| compound | symmetry | case | functional | remark | result |
|---|---|---|---|---|---|
| 4H-SiC | P63mc | B on C's site next to P on C's site, in its lowest form at each charge | DFT-HSE06 | not checked against measurements | ΔE_f (q = 0) at a hydrostatic volume change ΔV/V_0 = -1.5% 365 meV; ΔE_f (q = 0) at a hydrostatic volume change ΔV/V_0 = +1.5% -357 meV; E_form(ε_biax = -2%) − E_form(ε_biax = 0), (001) plane, q = 0 904 meV; E_form(ε_biax = +2%) − E_form(ε_biax = 0), (001) plane, q = 0 -858 meV; strain-induced shift in formation energy for the lowest-energy defect orientation, uniaxial stress along [100], -1% strain, q = 0 173 meV; strain-induced shift in formation energy for the lowest-energy defect orientation, uniaxial stress along [100], +1% strain, q = 0 -177 meV |
| elemental silicon-I | - | N substitutional, in its lowest form at each charge | DFT-HSE06 | - | formation energy relative to the unstrained crystal at -1.5% hydrostatic volume strain, charge +1, Fermi energy at the valence band edge -248 meV; formation energy relative to the unstrained crystal at +1.5% hydrostatic volume strain, charge +1, Fermi energy at the valence band edge 237 meV; strain-induced change in formation energy of the defect in charge state +1 with the Fermi level at the valence band maximum, most favourable orientation, (001) biaxial strain of -2% -336 meV; strain-induced change in formation energy of the defect in charge state +1 with the Fermi level at the valence band maximum, most favourable orientation, (001) biaxial strain of +2% 550 meV; strain-induced shift in formation energy for the lowest-energy defect orientation, uniaxial stress along [110], -1% strain, q = +1, E_F = E_VBM -23 meV; strain-induced shift in formation energy for the lowest-energy defect orientation, uniaxial stress along [110], +1% strain, q = +1, E_F = E_VBM 132 meV |
| HfO2 | Pca21 | C on O's site next to Ti on Hf's site, in its lowest form at each charge | DFT-HSE06 | not checked against measurements | formation energy relative to the unstrained crystal at -1.5% hydrostatic volume strain, charge +2, Fermi energy at the valence band edge -7 meV; formation energy relative to the unstrained crystal at +1.5% hydrostatic volume strain, charge +2, Fermi energy at the valence band edge -11 meV; change in defect formation energy at -2% biaxial strain in the (001) plane for charge state +2, with the Fermi level at the VBM -10 meV; change in defect formation energy at +2% biaxial strain in the (001) plane for charge state +2, with the Fermi level at the VBM -50 meV; ΔE_f (q = +2, E_F = E_VBM) at -1% strain under uniaxial stress along [100] -14 meV; ΔE_f (q = +2, E_F = E_VBM) at +1% strain under uniaxial stress along [100] 8 meV |
| θ-aluminum(III) oxide | - | vacancy-H pair (V(Al)–Hᵢ), in its lowest form at each charge | DFT-HSE06 | not checked against measurements | formation energy relative to the unstrained crystal at -1.5% hydrostatic volume strain, charge -2, Fermi energy at the valence band edge -40 meV; formation energy relative to the unstrained crystal at +1.5% hydrostatic volume strain, charge -2, Fermi energy at the valence band edge 24 meV; change in defect formation energy at -2% biaxial strain in the (001) plane for charge state -2, with the Fermi level at the VBM -479 meV; change in defect formation energy at +2% biaxial strain in the (001) plane for charge state -2, with the Fermi level at the VBM 369 meV; ΔE_f (q = -2, E_F = E_VBM) at -1% strain under uniaxial stress along [100] 36 meV; ΔE_f (q = -2, E_F = E_VBM) at +1% strain under uniaxial stress along [100] -39 meV |